Computed values

the gas-phase reaction Ta(NH₂)₂Cl₃ + NH₃ → Ta(NH₂)₃Cl₂ + HCl was studied in ωB97M-V//ωB97X-D3(BJ) (remark: this method missed its lab check on activation energies; the saddle lies below the separated products), where its singlet TS enthalpy relative to isolated reactants (T = 298 K) equals 35.9 kJ mol⁻¹.
Within PBE0-D3(BJ)//ωB97X-D3(BJ), the gas-phase reaction Ti(NH₂)I₃ + NH₃ → Ti(NH₂)₂I₂ + HI (remark: the same calculation in ωB97M-V missed its lab check on activation energies; the saddle lies below the separated products) is found to have a singlet TS enthalpy relative to isolated reactants (T = 298 K) of 37.4 kJ mol⁻¹.
the gas-phase protolysis SiBr4 + (CH3)3CNH2 → SiBr3NHC(CH3)3 + HBr was studied in PW6B95-D3(BJ)//ωB97X-D3(BJ) (remark: the same calculation in ωB97M-V missed its lab check on activation energies), where its singlet TS enthalpy relative to isolated reactants (T = 298 K) equals 35.1 kJ mol⁻¹.
the gas-phase formation of Ga(SiCl₃)F₂ and HF from GaF₃ and SiHCl₃ by silylation was studied in PBE0-D3(BJ)//ωB97X-D3(BJ) (remark: not checked against measurements), where its singlet TS enthalpy relative to isolated reactants (T = 298 K) equals 111.3 kJ mol⁻¹.
the protonolysis channel of the gas-phase NbF₅ + CH₃C(O)OH reaction leading to Nb(CH₃C(O)O)F₄ + HF was studied in r2SCAN-D4//ωB97X-D3(BJ) (remark: the same calculation in ωB97M-V missed its lab check on activation energies; the saddle lies below the separated products), where its singlet TS enthalpy relative to isolated reactants (T = 298 K) equals -15.8 kJ mol⁻¹.
the gas-phase insertion WH2Cp2 + SiHCl → WH(SiH2Cl)Cp2 was studied in PW6B95-D3(BJ)//ωB97X-D3(BJ) (remark: the same calculation in ωB97M-V missed its lab check on activation energies), where its singlet TS enthalpy relative to isolated reactants (T = 298 K) equals -44.5 kJ mol⁻¹.
Within PBE0-D3(BJ)//ωB97X-D3(BJ) (ωB97X-V for some structures), the metathesis reaction WH(O)Cl₃ + AlH₃ → WH₂(O)Cl₂ + AlH₂Cl in the gas phase (remark: not checked against measurements) is found to have a singlet TS enthalpy relative to isolated reactants (T = 298 K) of -12.2 kJ mol⁻¹.
Within PBE0-D3(BJ)//ωB97X-D3(BJ), the gas-phase reaction Co(CH₂CHCH₂)(CO)₃ + H₂O₂ → Co(OOH)(CO)₃ + CH₃CHCH₂ (remark: the same calculation in ωB97M-V missed its lab check on activation energies) is found to have a singlet TS enthalpy relative to isolated reactants (T = 298 K) of 79.6 kJ mol⁻¹.
Within ωB97M-V//ωB97X-D3(BJ), the protonolysis channel of the gas-phase RhCl₃ + (CH₃)₂NNH₂ reaction leading to Rh(CH₃N(CH₃)NH)Cl₂ + HCl (remark: this method missed its lab check on activation energies; the saddle lies below the separated products; a ground state's spin is unsure) is found to have a singlet TS enthalpy relative to isolated reactants (T = 298 K) of -140.8 kJ mol⁻¹.
the metathesis reaction NbBr₅ + SiCl₄ → NbBr₄Cl + SiBrCl₃ in the gas phase was studied in PBE0-D3(BJ)//ωB97X-D3(BJ) (remark: not checked against measurements), where its singlet TS enthalpy relative to isolated reactants (T = 298 K) equals 86.7 kJ mol⁻¹.
the gas-phase reaction between Pt(CH₃)₂(CO)₂ and NH₂ yielding Pt(CH₂)(CH₃)(CO)₂ and NH₃ by abstraction was studied in ωB97M-V//ωB97X-D3(BJ) (remark: this method missed its lab check on activation energies), where its doublet TS enthalpy relative to isolated reactants (T = 298 K) equals 26.5 kJ mol⁻¹.
Within ωB97M-V//ωB97X-D3(BJ), the gas-phase ligand exchange SnH2(CH3)2 + SiH4 → SnH3(CH3) + SiH3CH3 (remark: not checked against measurements) is found to have a singlet TS enthalpy relative to isolated reactants (T = 298 K) of 262.6 kJ mol⁻¹.